{"compound": "the reaction Ni(iPr-amd)2* → Ni(iPr-amd)* + iPr-amd* on Al/Ni-terminated NiAl(110) precovered with 4.9 C2H5 per nm²", "system": "1.64 nm² cell, iPr-amd: N,N'-diisopropylacetamidinate", "method": "rev-vdW-DF2", "remark": "the barrier may be too high, as the path starts above the reactants' lowest state", "Ni-N distance in the transition state (breaking bond) [Å]": 3.35, "magnitude of the transition state's imaginary frequency (rigid slab) [cm-1]": 33, "net Bader charge on the adsorbate in the transition state [e]": -0.07, "zero-point correction to the forward barrier [eV]": -0.10}